RbOsV2O8 (space group No. 2) was studied in DFT-r2SCAN, where its total magnetic moment per atom equals 0.00 Bohr magnetons per atom.

ordered CaTe0.2Se0.8 (space group No. 87) was studied in r2SCAN+rVV10 and r2SCAN, where its m_pol (holes) equals 0.94 m₀.

Within DFT-r2SCAN, the 197Au Mössbauer spectrum of Ca2AuIn (space group No. 123) is found to have a gold quadrupole splitting Δ of -0.16 mm/s, an EFG tensor eigenvalue Vzz for Au of -1.54 ×10²¹ V/m² and a (Vxx − Vyy)/Vzz at the Au site of 0.00.

Within r2SCAN+rVV10, tetragonal ZnSnAs2 (100) with a cubic CuBr (100) overlayer, lattice match 3 (remark: not checked against measurements) is found to have a VBO (film relative to the substrate) of 0.52 eV and a CBO (film relative to the substrate) of 1.11 eV.

Within r2SCAN+rVV10 shifted to the HSE06 gap, Hf2I3Br3 (space group P-62m) is found to have an absorption coefficient at 589 nm from direct transitions of 17 per μm.

A Ca interstitial (Ca_i) in perovskite cesium calcium fluoride (growth conditions giving the lowest defect formation energy) was studied in r2SCAN with HSE06 band edges, where its defect formation energy with EF halfway between the VBM and CBM equals -0.96 eV.

Y(CH3ON)2(HCO2)3 (space group No. 5) was studied in DFT-r2SCAN, where its root-mean-square displacement of N along one axis at 0 K equals 0.083 Å, its root-mean-square displacement of H along one axis at 0 K equals 0.159 Å, its root-mean-square displacement of Y along one axis at 0 K equals 0.039 Å, its root-mean-square displacement of C along one axis at 0 K equals 0.071 Å and its root-mean-square displacement of O along one axis at 0 K equals 0.073 Å.

Within DFT-r2SCAN, Y2ReC2 (space group No. 62) is found to have a lowest volume plasmon energy Ep of 16.65 eV and a width of the photon-energy range with hyperbolic dispersion of 0.00 eV.

Within r2SCAN with HSE06 band edges, a F substitutional on O (FO) in modified spinel magnesium orthosilicate (atomic position 4e: 0, 0.25, 0.78) is found to have a charge-state transition level (+/0) referenced to the VBM of 6.54 eV.

Mo on V's site in α-V2O5 (space group Pmmn) (in the growth that favours it most) was studied in r2SCAN+rVV10 with HSE06 band edges (remark: further charges may be stable), where its defect formation energy at the valence band maximum (q = +1) equals -2.30 eV and its defect formation energy at the valence band maximum (q = 0) equals 0.46 eV.

TlNpBr6 (space group No. 148) was studied in r2SCAN+rVV10, where its computed energy gap including spin-orbit interaction equals 0.27 eV.

tetragonal BiOF (001) contacted by hexagonal MoC (10-11) was studied in r2SCAN+rVV10 with HSE06 band edges (remark: this method failed a lab check: a barrier's change between two metals on one substrate), where its barrier height ΦBn equals -0.03 eV.

Holes in the valence band of Sr6GaN5 (space group No. 193) was studied in HSE06 with spin–orbit coupling, where its (PF/τ)_max (600 K) equals 8.7 ×10¹⁰ W/(m K² s) and its (PF/τ)_max (900 K) equals 11 ×10¹⁰ W/(m K² s).

Ag2MgCl6 (space group P21/c) was studied in r2SCAN+rVV10 shifted to the HSE06 gap, where its n(589 nm) equals 1.77.

Ti2Fe4Ga3 (space group P-3m1) was studied in r2SCAN with spin–orbit coupling, where its Ti orbital moment for magnetization along [−0.08 −0.15 1] equals -0.001 Bohr magnetons and its Ti orbital moment for magnetization along [0.50 1 0.03] equals -0.008 Bohr magnetons.

ScCoIrSi2 (space group No. 119) was studied in DFT-r2SCAN, where its EFG tensor eigenvalue Vzz for Ir equals 3.53 ×10²¹ V/m², its (Vxx − Vyy)/Vzz at the Ir site equals 0.00, its absolute value of eQV_zz/h at the iridium nucleus equals 69.7 MHz and its highest ν_NQR(Ir) equals 34.9 MHz.

Within HSE06 with spin–orbit coupling, holes in the valence band of LaPdAs (space group No. 194) is found to have a Seebeck coefficient (1e+20 cm⁻³ doping, 300 K) of 4 μV K⁻¹ and a Seebeck coefficient (1e+21 cm⁻³ doping, 300 K) of 13 μV K⁻¹.

FeCo6Zn (space group P-6m2) was studied in r2SCAN with spin–orbit coupling, where its orbital moment per Fe atom (M ∥ c) equals 0.067 Bohr magnetons, its orbital moment per Zn atom (M ∥ c) equals -0.002 Bohr magnetons, its Fe orbital moment for magnetization along the a axis equals 0.067 Bohr magnetons and its Zn orbital moment for magnetization along the a axis equals -0.002 Bohr magnetons.

UAuGe (space group No. 194) was studied in DFT-r2SCAN, where its mean U Bader volume equals 21.8 Å3, its mean Au Bader volume equals 23.9 Å3 and its mean Ge Bader volume equals 20.7 Å3.

Within r2SCAN with spin–orbit coupling, tetradymite (Bi2Te2S) (space group R-3m) (remark: The undoped crystal's own electrons and holes change the coefficient by 10 μV/K or more up to 10¹⁸ per cm³ at 300 K, up to 10¹⁹ at 600 K and up to 10²⁰ at 900 K, and the second set's often at heavier doping and lower temperature too. Those values, of which some even have their sign reversed, hang on the gap, and on giving electrons and holes the same relaxation time. r2SCAN usually makes a gap too narrow. HSE06 gives these bands a gap of 0.18 eV) is found to have an intrinsic Seebeck coefficient along the a axis at 600 K of -81 μV K⁻¹ and an intrinsic Seebeck coefficient along the a axis at 900 K of -57 μV K⁻¹.

HfFeCo (space group No. 74) was studied in r2SCAN with spin–orbit coupling, where its magnetic anisotropy constant K equals 0.31 MJ/m³, its anisotropy energy E_ani equals 0.041 meV per magnetic atom, its magnetocrystalline anisotropy field μ₀H_A equals 0.96 T, its magnetic hardness parameter κ equals 0.77 and its upper bound on (BH)_max equals 130 kJ/m³.

amorphous Ba0.7Sc0.3O1.15/GaN was studied in DFT-r2SCAN (remark: a learned potential made the glass), where its mass density of the insulator equals 4.740 g/cm^3 and its ion-clamped dielectric constant of the insulator equals 3.518.

GaSe on Bi2Se3 was studied in HSE06 with a spin-orbit shift, where its computed energy gap of the bottom layer equals 0.792 eV and its computed energy gap of the top layer equals 2.983 eV.

Within DFT-r2SCAN, Rh2Pd2Pt3 (space group No. 12) is found to have an EFG tensor eigenvalue Vzz for Pd of 0.55 ×10²¹ V/m².